At the r2SCAN+SOC level, Fe3VNb2 (R-3m) shows an orbital moments (spins along c, Fe) of 0.039 μB.
At the r2SCAN+SOC level, Pt4Ni2Fe3 (C2/m) shows an orbital moments (spins along [3 0 −1], Ni) of 0.034 μB and an orbital moments (spins along b, Ni) of 0.024 μB.